First-principles data

## ErCuGe (P63mc)
DFT-r2SCAN results
states at the Fermi level per eV per atom of its element (Er 5d): 0.21
states at the Fermi level per eV per atom of its element (Cu 3d): 0.048
states at the Fermi level per eV per atom of its element (Ge 4s): 0.003
states at the Fermi level per eV per atom of its element (Ge 4p): 0.069

## Pt6Zn2B (Fm-3m)
DFT-r2SCAN results
volume: 14.3 Å³ per atom

## FrSr2IO6 (R3)
DFT-r2SCAN results
mean electron effective mass: 0.58 electron masses

## CaBiMgO4 (Imma)
DFT-r2SCAN results
reflectance (450 nm): 14 %
reflectance (550 nm): 12 %
reflectance (633 nm): 10 %
reflectance (650 nm): 9 %